[rev-vdW-DF2//r²SCAN+rVV10] CoCp2 adsorbed on bare β-Ga2O3(010), coverage 0.73 per nm², reacted: split into CoC5H5 (on O) and C5H5 (on Ga), 5 Co-C bonds opened (remark: not checked against measurements; the surface is metastable, as it has a lower form; other products may be lower): energy of reactive adsorption from the gas phase, negative for exothermic adsorption = -1.90 eV
[HSE06-D3//r²SCAN+rVV10] Hf(NMe2)4 adsorbed on bare tetragonal SrTiO3(001), TiO2-ended, coverage 0.83 per nm², reacted: split into HfC6H18N3 (on O and Ti) and C2H6N (on Ti), 1 Hf-N bond opened (remark: not checked against measurements; the real surface's reconstruction is left out; other products may be lower): energy of reactive adsorption from the gas phase, negative for exothermic adsorption = -5.90 eV
[r²SCAN+rVV10] AlMe2(OiPr) adsorbed on fluorinated rutile SnO2(110), with 4.7 terminal F and 4.7 bridging F per nm², coverage 0.78 per nm², reacted: split into AlC3H7O (on F and O) and C2H6 (unbound), 2 Al-C bonds opened and 1 C-C bond formed (remark: not checked against measurements; electrons probably enter the slab's conduction band, so it's sensitive to the cell and method; depends on the slab's thickness; counts from the monomer, though the vapour can be largely dimers; other products may be lower): energy of reactive adsorption from the gas phase, negative for exothermic adsorption = -3.91 eV
[ωB97M-V//r²SCAN+rVV10] SiMe3F adsorbed on bare monoclinic HfO2(-111), coverage 0.76 per nm², reacted: split into SiC3H9 (on O) and F (on Hf), 1 Si-F bond opened (remark: not checked against measurements; other products may be lower): energy of reactive adsorption from the gas phase, negative for exothermic adsorption = -2.33 eV
[r²SCAN+rVV10] B2H6 on an otherwise clean Pd(111) surface, coverage 0.95 per nm², reacted: split into B2H5 (on Pd) and H (on Pd), 2 B-H bonds opened (remark: this method missed its lab check; other products may be lower): energy of reactive adsorption from the gas phase, negative for exothermic adsorption = -2.30 eV
[rev-vdW-DF2] N2O adsorbed on bare TiN(111), ending in Ti, coverage 1.08 per nm², reacted: split into N2 (on Ti) and O (on Ti), 1 N-O bond opened (remark: the same calculation in r2SCAN+rVV10 missed its lab check; other products may be lower): energy of reactive adsorption from the gas phase, negative for exothermic adsorption = -9.23 eV
[RPBE-D3//r²SCAN+rVV10] SF6 on Si0.5Ge0.5(100) where every dimer has OH on its Si atom and H on its Ge atom, these alternating sides along the row, coverage 0.82 per nm², reacted: split into SF4 (unbound) and 2 × F (on Si), 2 S-F bonds opened (remark: not checked against measurements; one random arrangement of the alloy; other products may be lower): energy of reactive adsorption from the gas phase, negative for exothermic adsorption = -3.46 eV
[RPBE-D3//r²SCAN+rVV10] WF6 adsorbed on GaAs(110), with one OH on each top Ga and one H on each top As, coverage 0.74 per nm², reacted: WOF6 (with O from the surface, on Ga) (remark: not checked against measurements; the surface is metastable, as it has a lower form; other products may be lower): energy of reactive adsorption from the gas phase, negative for exothermic adsorption = -0.94 eV
[r²SCAN+rVV10] acetylacetone in its enol form on bare Nb(110), coverage 0.81 per nm², reacted: split into C5H7O2 (on Nb) and H (on Nb), 1 O-H bond opened (remark: this method missed its lab check; other products may be lower): energy of reactive adsorption from the gas phase, negative for exothermic adsorption = -5.25 eV
[rev-vdW-DF2] WF6 on an otherwise clean Re(0001) surface, coverage 0.95 per nm², reacted: split into WF5 (on Re) and F (on Re), 1 W-F bond opened (remark: the same calculation in r2SCAN+rVV10 missed its lab check; other products may be lower): energy of reactive adsorption from the gas phase, negative for exothermic adsorption = -1.14 eV
[rev-vdW-DF2//r²SCAN+rVV10] SiHMe3 adsorbed on bare Cu2O(111), coverage 0.81 per nm², reacted: split into SiC3H9 (on O) and OH (with O from the surface, unbound), 1 Si-H bond opened (remark: not checked against measurements; other products may be lower): energy of reactive adsorption from the gas phase, negative for exothermic adsorption = -2.16 eV
[HSE06-D3//r²SCAN+rVV10] Sn(NMe2)4 adsorbed on Ge(100)-(2×1), with one H on each dimer atom, coverage 0.78 per nm², reacted: SnC8H25N4 (with H from the surface, on Ge) (remark: not checked against measurements; other products may be lower): energy of reactive adsorption from the gas phase, negative for exothermic adsorption = -1.74 eV
[rev-vdW-DF2] trisilylamine adsorbed on bare Ti(0001), coverage 0.84 per nm², reacted: split into Si3NH3 (on Ti) and 6 × H (on Ti), 6 Si-H bonds opened (remark: the same calculation in r2SCAN+rVV10 missed its lab check; the program warned about an electronic state): energy of reactive adsorption from the gas phase, negative for exothermic adsorption = -9.76 eV
[ωB97M-V//r²SCAN+rVV10] CF2 on NH2/H-terminated AlN(10-10), one NH2 per top Al and one H per top N, coverage 1.08 per nm², reacted: CHF2 (with H from the surface, on N) (remark: not checked against measurements; other products may be lower): energy of reactive adsorption from the gas phase, negative for exothermic adsorption = -2.88 eV
[RPBE-D3//r²SCAN+rVV10] SiHCl3 adsorbed on fluorinated bixbyite Y2O3(111), with 3.1 bridging F per nm², coverage 0.52 per nm², reacted: split into SiHCl2 (on O and Y) and Cl (on Y), 1 Si-Cl bond opened (remark: not checked against measurements; other products may be lower): energy of reactive adsorption from the gas phase, negative for exothermic adsorption = -2.60 eV
[RPBE-D3//r²SCAN+rVV10] SiH3(NiPr2) adsorbed on bare rutile-phase TiO2(110), coverage 0.87 per nm², reacted: its Si on 1 O, rearranged, and in the adsorbate 1 Si-H bond opened and 1 N-H bond formed (remark: not checked against measurements; electrons probably enter the slab's conduction band, so it's sensitive to the cell and method; depends on the slab's thickness; other products may be lower): energy of reactive adsorption from the gas phase, negative for exothermic adsorption = -2.14 eV
[HSE06-D3//r²SCAN+rVV10] NF3 adsorbed on bare InP(110), coverage 0.68 per nm², reacted: split into N (on In and P), 2 × F (on P) and F (on In), 3 F-N bonds opened (remark: the same calculation in r2SCAN+rVV10 missed its lab check; other products may be lower): energy of reactive adsorption from the gas phase, negative for exothermic adsorption = -7.98 eV
[RPBE-D3//r²SCAN+rVV10] HBr on amorphous Ta2O5 with 4.7 OH/nm², coverage 0.79 per nm², reacted: split into Br (on Ta) and H (on O), 1 Br-H bond opened (remark: not checked against measurements; one small patch, and a learned potential made the glass; the surface is metastable, as it has a lower form; other products may be lower): energy of reactive adsorption from the gas phase, negative for exothermic adsorption = -1.35 eV
[RPBE-D3//r²SCAN+rVV10] AlEt3 adsorbed on bare GaN(10-10), coverage 1.01 per nm², reacted: split into AlC2H5 (on Ga and N) and 2 × C2H5 (on Ga), 2 Al-C bonds opened (remark: not checked against measurements; counts from the monomer, though the vapour can be largely dimers; other products may be lower): energy of reactive adsorption from the gas phase, negative for exothermic adsorption = -3.43 eV
[rev-vdW-DF2] SiMe3Cl adsorbed on bare WC(0001), ending in W, coverage 1.14 per nm², reacted: split into SiC3H9 (on W) and Cl (on W), 1 Si-Cl bond opened (remark: the same calculation in r2SCAN+rVV10 missed its lab check; other products may be lower): energy of reactive adsorption from the gas phase, negative for exothermic adsorption = -2.21 eV
[rev-vdW-DF2] trimethylindium molecule adsorbed on the bare (110) surface of RuO2, coverage 0.85 per nm², reacted: split into InC2H6 (on O) and CH3 (on O), 1 In-C bond opened (remark: the same calculation in r2SCAN+rVV10 missed its lab check; other products may be lower): energy of reactive adsorption from the gas phase, negative for exothermic adsorption = -2.95 eV
[r²SCAN+rVV10] InMe3 adsorbed on bare Ni(100), coverage 1.04 per nm², reacted: split into InCH3 (on Ni) and 2 × CH3 (on Ni), 2 In-C bonds opened (remark: this method missed its lab check; other products may be lower): energy of reactive adsorption from the gas phase, negative for exothermic adsorption = -3.38 eV
[ωB97M-V//r²SCAN+rVV10] acetylacetone (enol) adsorbed on bare rutile GeO2(110), coverage 0.93 per nm², reacted: split into C5H7O2 (on Ge) and H (on O), 1 O-H bond opened (remark: depends on the slab's thickness; other products may be lower): energy of reactive adsorption from the gas phase, negative for exothermic adsorption = -2.83 eV
[ωB97M-V//r²SCAN+rVV10] acetylacetone (enol) adsorbed on bare amorphous Al2O3, coverage 0.90 per nm², reacted: split into C5H7O2 (on Al) and H (on O), 1 O-H bond opened (remark: not checked against measurements; one small patch, and a learned potential made the glass; other products may be lower): energy of reactive adsorption from the gas phase, negative for exothermic adsorption = -3.05 eV